Simulation summary

r2SCAN+rVV10 run on glassy HZO (Hf:Zr = 58:42) (remark: a learned potential made the glass) finished: cv (harmonic, 500 K) = 0.385 kJ/(kg K), cv (harmonic, 600 K) = 0.397 kJ/(kg K)
r2SCAN+rVV10 run on glassy Se-S-Ge (25 at.% S and 7 at.% Ge, balance Se) (remark: a learned potential made the glass) finished: mean Born effective charge (BEC) on germanium atoms = 2.39 e, mean Born effective charge (BEC) on sulfur atoms = -0.49 e, mean Born effective charge (BEC) on selenium atoms = -0.05 e
r2SCAN+rVV10 run on glassy boron aluminum silicon oxide (B0.47Al0.33Si0.2O1.6) (remark: a learned potential made the glass; this method failed its lab check; its conductivities tend to be low) finished: kAF (T = 100 K) = 0.364 W/(m K), kAF (T = 150 K) = 0.512 W/(m K), kAF (T = 200 K) = 0.621 W/(m K), kAF (T = 250 K) = 0.702 W/(m K), kAF (T = 400 K) = 0.852 W/(m K), kAF (T = 500 K) = 0.909 W/(m K)
r2SCAN+rVV10 run on glassy hafnium niobium oxide (Hf0.56Nb0.44O2.22) (remark: a learned potential made the glass; this method failed its lab check; its conductivities tend to be low) finished: kAF (T = 100 K) = 0.379 W/(m K), kAF (T = 150 K) = 0.518 W/(m K), kAF (T = 200 K) = 0.623 W/(m K), kAF (T = 250 K) = 0.701 W/(m K), kAF (T = 400 K) = 0.835 W/(m K), kAF (T = 500 K) = 0.879 W/(m K)